GaAl₂As₃, (010)-oriented film, thickness ≈ 12 Å, indexed as {110} in the underlying cubic cell, P substituted for the outermost As
functional: PW91
valence band maximum below the vacuum level: 5.3 eV

β-Ga2O3 (C2/m), (001) surface, 22.3 Å film
functional: rev-vdW-DF2
valence band maximum below the vacuum level: 7.0 eV

m-ZrO₂, (100) slab, thickness t = 15.2 Å
functional: r2SCAN meta-GGA
valence band maximum below the vacuum level: 7.5 eV

rhombohedral ordered Cd₀.₅Zn₀.₅S (No. 160), (112̄0) slab, thickness t = 8.0 Å
functional: PBEsol+D3(BJ)
valence band maximum below the vacuum level: 6.1 eV

rhombohedral WSSe (No. 160), isolated sheet, 3L
functional: HSE06@PBE
remark: doubtful
valence band maximum below the vacuum level: 4.0 eV

WMoTe4 (Pmma), sheet, 3 layers
functional: DFT-LDA
valence band maximum below the vacuum level: 5.0 eV

cubic BaCl₂, (111) slab, thickness t = 8.4 Å
functional: DFT (PBEsol)
valence band maximum below the vacuum level: 7.1 eV

monoclinic InScAl₂O₆ (No. 14), (010) slab, thickness t = 5.1 Å
functional: r2SCAN+rVV10
valence band maximum below the vacuum level: 6.4 eV

α-cristobalite SiO₂, (001) slab, thickness t = 10.6 Å
functional: DFT (PBEsol)
valence band maximum below the vacuum level: 8.1 eV
expt.: SiO2 (amorphous): ionisation energy = 9.4 eV

rhombohedral GeSb₂Te₄ (No. 160), isolated sheet, thickness 1 layer
functional: DFT-LDA
remark: doubtful
valence band maximum below the vacuum level: 4.8 eV

orthorhombic HfGeTe₄ (No. 36), (110) slab, thickness t = 7.7 Å
functional: DFT (PBEsol)
valence band maximum below the vacuum level: 4.8 eV

α-GeTe (No. 160), (112̄0) slab, thickness t = 12.5 Å
functional: DFT-LDA
valence band maximum below the vacuum level: 4.8 eV